initially clean a-InGaZnO4 after O → 2 Br exchange at 6.0 O sites per nm², removal of one surface atom as ZnBr2(g), 1.16 nm² cell
functional: rev-vdW-DF2//r²SCAN+rVV10
remark: not checked against measurements; a rebuilt layer, which a real surface needn't reach; an upper bound; one patch of a glass that a learned potential made
lowest removal energy found among the sites, with any ligands supplied by the surface: 2.47 eV

a-In–Ga–Zn–O with cation ratio In:Ga:Zn = 5:1:6, In atom (bonded to 6 O; 3.95 Å from the defect) at interstitial H (charge -1; as H on metal; nearest metals Zn at 1.7 Å, Zn at 1.8 Å, Zn at 2.7 Å, Zn at 3.1 Å and Zn at 3.2 Å)
functional: LAK on r²SCAN geometries
remark: such values missed their lab check, which had only other elements; a learned potential made the glass; usually not the lowest form at this charge
C_Q (e²qQ/h) of ¹¹⁵In: 295 MHz

gas-phase reaction AlH(CH3)F → AlH(CH3) + F
functional: a collision-limit estimate on ωB97M-V//PBE0-D3(BJ) with Lindemann falloff
remark: not checked against measurements
upper-limit log10 k (k in s⁻¹) at 300 °C with 100 Pa of N2 as bath gas: -44.2

polar orthorhombic (Pca21) ZrO2 with Ga on 6.25% of the cation sites, Sc on 6.25% of the cation sites and compensating vacancies on 3.12% of the O sites, stress-free, one quasi-random Zr28Ga2Sc2O62 cell
functional: DFT-LDA
remark: not checked against measurements; the polar phase is strongly distorted
mean optical dielectric constant: 5.34

the reaction RuH(PF2)(PF3)* → RuH(PF3)* + PF2* on Ru(0001)
functional: optB88-vdW//rev-vdW-DF2
remark: this method puts whole depositions too far uphill; a bond is so stretched that an adsorbate may be little more than its pieces; a ligand is bound by another atom than usual
reaction energy with each species adsorbed separately: -0.04 eV

an O vacancy near the interface of amorphous Al2O3 on β-Ga2O3(-201), 4.4 Å into the amorphous Al2O3 from interface 2, at a site bonded to 3 Al
functional: HISS
remark: one site in one model; a nearby site is lower; a lower state of another sort isn't counted; a lower structure may be missing; the same calculation in HSE06 missed its lab check
defect effective U parameter centered on charge state +1: 0.62 eV

free-standing (-111) slab of monoclinic (P21/c) HfO2 with 5 cation layers, with 2 × (O replaced by 2 F) on each face per 44 Å² cell
functional: LDA on r²SCAN+rVV10 geometries
remark: not checked against measurements
surface formation energy (mean of both faces, relative to the crystal and free HF and H2O at 0 K): -0.19 J/m^2
ΔE vs. bulk m-phase (P21/c) and free HF and H2O at 0 K: -52.8 meV per cation
surface reaction energy for HF on the bare film, per O swapped for 2 F with H2O eliminated (negative if downhill): -2.162 eV
abs. face-to-face vacuum-level offset: 0.00 eV

C at the Σ9 (111)/(-1-15)[1-10] asymmetric tilt grain boundary in fcc Cu, interstitial, 1.0 solute atoms per nm²
functional: PBEsol + Landauer transport
remark: the same calculation in r2SCAN missed its lab check on pure metals' clean boundaries; a lower structure may exist; may not be converged
added area-specific resistance vs. the undoped boundary: 0.092 fΩ m²
resistance-area product: 0.235 fΩ m²
⟨R⟩ for electrons impinging from the (111) grain: 20.3 %
⟨R⟩ for electrons impinging from the (-1-15) grain: 21.5 %
conductance per area from the Landauer formula: 0.8887 ×10¹⁵ S/m²

gaseous InF3(OMe2)
functional: PBE0-D3(BJ)
In-L bond length (L bound through F): 1.941 Å
In-L bond length (L bound through O): 2.218 Å
IAO atomic charge at the In centre: 1.64 e
Bader charge of the central In atom: 2.09 e

the third transition state in the aqueous cleavage of the Ge-O bond of Ge(OH)3-OSi(OH)3 (a cluster model of SiGe's oxide) by water, 3 further explicit waters, in pure water, associative path; at this point: H transfer
functional: B3LYP-D4/C-PCM
germanium–oxygen separation along the bond to the leaving group: 2.022 Å
imaginary frequency magnitude: 627 cm-1

CaPtSi (P21/c, no. 14), r2SCAN structure, axes b < a < c
functional: HSE06 + Boltzmann transport with a constant mean free path
remark: not checked against measurements
three-axis average of the transverse orbital MR at a field-mean free path product of 100 T nm: 1.3 %
three-axis average of the transverse orbital MR at a field-mean free path product of 1000 T nm: 60 %
orbital magnetoresistance with field parallel to current (average of three axes, B times mean free path = 100 T nm): 0.46 %
orbital magnetoresistance with field parallel to current (average of three axes, B times mean free path = 1000 T nm): 12 %

B19 IrMo, r2SCAN structure, axes b < a < c
functional: DFT (PBEsol)
ballistic-limit conductance per cross-sectional area, current crossing the (001) plane: 0.895 ×10¹⁵ S/m²
ballistic-limit conductance per cross-sectional area, current crossing the (100) plane: 1.11 ×10¹⁵ S/m²
ballistic-limit conductance per cross-sectional area, current crossing the (010) plane: 1.13 ×10¹⁵ S/m²
ballistic-limit conductance per cross-sectional area, current crossing the (110) plane: 1.17 ×10¹⁵ S/m²
ballistic-limit conductance per cross-sectional area, current crossing the (101) plane: 1.06 ×10¹⁵ S/m²
ballistic-limit conductance per cross-sectional area, current crossing the (011) plane: 1.10 ×10¹⁵ S/m²

(Ca, Hf) co-doped layered hexagonal GaN with 8.33% Ca and 8.33% Hf on the cation sites, layers held flat, stress-free, one quasi-random Ga40Ca4Hf4N48 cell
functional: r²SCAN+rVV10
Bader charge of Ga (average): 1.68 e
Bader charge of Ca (average): 1.42 e
Bader charge of Hf (average): 2.38 e
Bader charge of N (average): -1.71 e

wurtzite AlN doped with 33.3% Gd on the cation sites, (0001) film at +3% biaxial strain, one quasi-random Al32Gd16N48 cell
functional: r²SCAN+rVV10
cell volume normalized per cation site: 26.20 Å³
c-to-a ratio: 1.473
average internal parameter u: 0.4031
mean of the two in-plane normal stresses (positive in tension): 7.1 GPa

*N(CH3)2 → *CH3NCH2 + *H over Rh(111)
functional: harmonic transition-state theory on rev-vdW-DF2
remark: this method missed its lab check on barriers
log10 of the forward rate coefficient in s⁻¹ at 200 °C: 9.2
log10 of the forward rate coefficient in s⁻¹ at 300 °C: 9.8
log10 of the forward rate coefficient in s⁻¹ at 400 °C: 10.3
log10 of the reverse rate constant in s⁻¹ at 300 °C, per site at unit coverages: 6.4

decomposition of adsorbed Co(CO)(NO) to adsorbed Co(NO) and adsorbed CO on Co/Si-terminated CoSi2(110)
functional: r²SCAN+rVV10//rev-vdW-DF2
remark: this method puts whole depositions too far uphill
reaction energy with each species adsorbed separately: -0.67 eV